breakdown of CC(O)CCO already adsorbed on iridium (100) into CC(C)O* and CO*
functional: r2SCAN+rVV10//rev-vdW-DF2
remark: the same calculation in rev-vdW-DF2 missed its lab check
activation barrier from the adsorbed reactant: 0.39 eV

a-InZnO (In:Zn = 1:1), O atom (bonded to 2 In and 2 Zn; 2.66 Å from the defect) at interstitial H (charge +1; as a hydroxyl; nearest metals Zn at 2.5 Å, Zn at 2.5 Å, In at 2.7 Å, In at 3.0 Å and In at 3.0 Å)
functional: r2SCAN meta-GGA
remark: such values missed their lab check; a learned potential made the glass
quadrupole coupling C_Q of ¹⁷O: -2.41 MHz
field-gradient asymmetry η: 0.38

bilayer of α-In2Se3-type Ga2Te3 (fourfold side up) on α-In2Se3-type Ga2Te3 (fourfold side down) midway between AbBcA BcAaB and AbBcA CaBbC stacking, site order: bottom to top, uppercase = anion
functional: optB86b-vdW
remark: not checked against measurements; rough, as the gap is nearly or fully closed; a layer's own planes slip at some shifts, so it may keep its form only by symmetry; a layer's own planes begin to slip between the stable stackings; sensitive to the choice of valence shells
energy relative to AbBcA BcAaB stacking: 17.59 meV per unit cell

adsorbed Zn(C2H5)2Cl on W(110)
functional: rev-vdW-DF2
remark: a bond is so stretched that an adsorbate may be little more than its pieces; some starts fell apart, so it may be short-lived
shortest bond from adsorbate C to surface W: 2.25 Å
shortest bond from adsorbate Cl to surface W: 2.57 Å
Zn-C bond length within the adsorbate: 1.95 Å
C-C bond length within the adsorbate: 1.53 Å
Zn-Cl bond length within the adsorbate: 2.27 Å

reaction Rh(EtCp)(cod)* → Rh(cyclo[CCH2CH2CHCHCH2CH2CH])(EtCp)* + H* on Rh(211) precovered with 7.9 NH per nm², 1.78 nm² cell, cod: 1,5-cyclooctadiene
functional: rev-vdW-DF2
remark: this method missed its lab check on clean surfaces' barriers; any barrier to entering the layer is left out
energy of the transition state relative to the gas-phase reactant: -0.31 eV

TiN(001)/a-HfO2/a-SiO2/TiN(001) with 1.7 nm⁻² of excess O, O atom (bonded to 2 Si at 1.59 to 1.66 Å with an angle of 166°; 2.2 Å from the defect's centre; 4.0 Å into the amorphous SiO2 from the electrode's outer plane) at an O vacancy (2.0 Å into the amorphous SiO2 from the electrode's outer plane) in a stack
functional: r2SCAN meta-GGA
remark: one small model of the interface; the stack has a lower, rebuilt form
Bader charge of O (ground state): -1.69 e
gain of electrons on the atom with a core hole (in the bands within about 1 eV of the Fermi level): 0.00

bare rutile TiO2(110), ordered monolayer of the phosphonic acid C11H23O3P (R-PO(OH)2 → RPO3H* + H*, R = undec-10-enyl, H* on a surface anion), 3.49 molecules per nm², 2 per cell
functional: optB88-vdW on rev-vdW-DF2 geometries
remark: not checked against measurements; sensitive to the slab's thickness; protons moved, so the layer isn't quite the equation's product
reaction energy per molecule (from the uncoated surface and the gas, negative if favourable): -3.64 eV

amorphous In-Zn oxide (In:Zn = 1:5), O atom (bonded to 4 Zn; 3.31 Å from the defect) at an O vacancy (charge 0; the missing O was bonded to 1 In and 3 Zn; nearest metals Zn at 1.5 Å, Zn at 2.0 Å, Zn at 2.4 Å, In at 2.5 Å and Zn at 3.1 Å)
functional: HSE06 on r2SCAN geometries
remark: such values missed their lab check; a learned potential made the glass
quadrupole coupling C_Q of ¹⁷O: 2.76 MHz

bare CoSi2(111), ending in a Si-Co-Si trilayer, ordered monolayer of the thiol C12H26S (R-SH → RS* + ½ H2, R = dodecyl), molecular coverage 5.47 nm⁻², 2 per periodic cell
functional: optB88-vdW on rev-vdW-DF2 geometries
remark: this kind of calculation missed its lab check; such changes were mostly too negative; noisy by about 0.05 eV
change in work function on coating: -2.35 eV

NiAl(110) (clean surface), surface Al atom (bonded to 6 Ni and 4 Al, and to Mg of the adsorbate; 0.1 Å below the adsorbate-free surface's top heavy atom) beside adsorbed MgCp2 (with a ligand detached from its metal), surface coverage 1.08 nm⁻²
functional: r2SCAN+rVV10
remark: partly dissociated, with a bond stretched by over 18%
shortest bond length Al-Ni: 2.44 Å
longest bond length Al-Ni: 2.51 Å
shortest bond length Al-Al: 2.82 Å
longest bond length Al-Al: 2.92 Å
bond length Al-Mg (to the adsorbate): 2.93 Å

InP(110) (clean surface), Si atom (bonded to N and 3 C; one of 2 alike) of intact adsorbed SiMe3(NHSiMe3), surface coverage 0.68 nm⁻²
functional: r2SCAN+rVV10
bond length Si-N: 1.81 Å
shortest bond length Si-C: 1.86 Å
longest bond length Si-C: 1.88 Å
height above the adsorbate-free surface's top heavy atom: 2.7 Å

dimerized Si0.5Ge0.5(100)-(2×1) with all dimer atoms singly capped by hydrogen, etch step (*Si)GeF3 + HF(g) → *SiH + GeF4(g) (HF breaking the last Ge-Si back bond; once the site has reacted with 2 HF), at the germanium atom originally bound to fluorine at 1.73, 1.75 and 1.75 Å and to silicon at 2.39 Å, with the 2.39 Å bond being cleaved, 1.22 nm² slab model
functional: RPBE//r2SCAN+rVV10
remark: r2SCAN+rVV10 missed its lab check on barriers; may include the relief of strain in an etched pit; one random arrangement of the alloy
reverse barrier (from the adsorbed products): 2.13 eV

a-GaZnO (Ga:Zn = 2:1), O atom (bonded to 1 Ga and 2 Zn; 3.68 Å from the defect) at interstitial H (charge +1; as a hydroxyl; nearest metals Ga at 2.3 Å, Zn at 2.6 Å, Zn at 2.6 Å, Ga at 3.0 Å and Zn at 3.3 Å)
functional: r2SCAN meta-GGA
remark: not checked against measurements; a learned potential made the glass; without the cell's charged background, about 0.2 eV higher per unit of positive charge; with the core hole its sign may differ
initial-state O 1s binding-energy shift (relative to its element's mean in the defect-free film): -0.13 eV
initial-state O 1s binding-energy shift (relative to the same atom without the defect): -0.01 eV

diffusion of the pair of substitutional Cu and a vacancy on Al sites along the coincidence interface of Al3Sc(111) with Ta-terminated WC-type TaN(0001), matched at 1:4 surface cells, rotated by 0°, TaN strained by -1.6% and -1.6%
functional: DFT (PBEsol)
remark: the same calculation in r2SCAN missed its lab check; an idealized interface
segregation energy from the same defect in bulk Al3Sc (negative if bound): 0.62 eV

homogeneous gas-phase protolytic reaction between ZrCl3I and HI producing ZrCl2I2 and HCl
functional: PBE0-D3(BJ)//ωB97X-D3(BJ)
remark: the same calculation in ωB97M-V missed its lab check on activation energies
activation enthalpy at 298 K (from separated reactants, singlet path): 20.3 kJ/mol

a-InGaZnO (In:Ga:Zn = 5:1:6), O atom (bonded to 2 In and 1 Zn at 1.96 to 2.11 Å), non-defective cell, melt-quench realization 7
functional: r2SCAN meta-GGA
remark: such values missed their lab check; a learned potential made the glass; the sign means little, as η is near 1
quadrupole coupling C_Q of ¹⁷O: -5.01 MHz
field-gradient asymmetry η: 0.93